- methylated amorphous SiO2 with 2.8 × 10¹⁴ Si-CH3/cm² and 1.4 × 10¹⁴ OH/cm² (SiOCH model), GeH4 adsorbed, surface cell area 1.45 nm²: HSE06-D3(BJ)//r2SCAN+rVV10 (remark: not checked against measurements; one patch of a glass that a learned potential made; the slab may have a lower form) molecular E_ads, negative for exothermic adsorption -0.40 eV
- amorphous Si3N4 with 4.3 NH2 and 4.3 NH per nm², C6H6 adsorbed, 1.16 nm² cell: ωB97M-V//r2SCAN+rVV10 (remark: not checked against measurements; one patch of a glass that a learned potential made; the slab has a lower form) molecular E_ads, negative for exothermic adsorption -0.59 eV
- W (110), bare, tetraisopropoxohafnium adsorbed on a full inhibitor layer of acetylacetone (enol) (bound by Hacac → C5H7O2* + ½ H2; 2.7 per nm²), less one molecule per cell,, surface cell area 1.48 nm²: optB88-vdW//r2SCAN+rVV10 (remark: not checked against measurements) molecular E_ads, negative for exothermic adsorption -1.42 eV
- Ru (0001), bare, (cyclopentadienyl)tris(dimethylamido)hafnium adsorbed on a full inhibitor layer of 1-hexyne (bound by BuCCH → C6H9* + ½ H2; 6.3 per nm²), surface cell area 1.57 nm²: optB88-vdW//r2SCAN+rVV10 (remark: not checked against measurements) molecular E_ads, negative for exothermic adsorption -0.81 eV
- amorphous Al2O3 with 7.2×10¹⁴ OH/cm², 1,3-diisopropylimidazol-2-ylidene adsorbed, surface cell area 2.22 nm²: optB88-vdW//r2SCAN+rVV10 (remark: not checked against measurements; one patch of a glass that a learned potential made; the slab has a lower form) molecular E_ads, negative for exothermic adsorption -2.28 eV